According to r2SCAN ΔSCF on r2SCAN+rVV10 geometries, a surface Si atom (bonded to 3 N and H; 0.3 Å above the adsorbate-free surface's top heavy atom) beside intact adsorbed ZnEt2 on clean β-Si3N4(10-10) surface (coverage 0.76 per nm²) (remark: its lab check passed, but had no case like this; at best metastable, as a reacted form is lower) has a Si 2p3/2 binding energy (referenced to the vacuum level of the adsorbate-free surface, calibrated to one measured line) of 107.28 eV, a silicon 2p3/2 core-electron binding energy shift (ΔCEBE) from the same level in the substrate of -0.10 eV, an initial-state part of BE(Si 2p3/2) − BE(substrate Si 2p3/2) of 0.38 eV and a final-state term of ΔEB(Si 2p3/2) relative to the substrate peak of -0.48 eV.

At the PBEsol ΔSCF on r2SCAN+rVV10 geometries level, a surface Si atom (bonded to 3 Si, and to C of the adsorbate; 2.0 Å below the adsorbate-free surface's top heavy atom) beside reacted AlMe3 (split into C2H6AlBr (with Br from the slab, with no bond to the surface) and CH3 (on Si)) on 2×1-reconstructed Si(100) slab with both atoms of every dimer singly Br-terminated (coverage 0.85 per nm²) (remark: its lab check passed, but had no case like this; other products may be lower) shows a Si 2p3/2 binding energy (referenced to the vacuum level of the adsorbate-free surface, calibrated to one measured line) of 104.91 eV and a silicon 2p3/2 core-electron binding energy shift (ΔCEBE) from the same level in the substrate of 0.16 eV.